skutterudite cobalt triantimonide was studied in HSE06, where its lattice constant a equals 9.006 Å. Experiment gives it a = 9.039 Å (skutterudite, 298 K).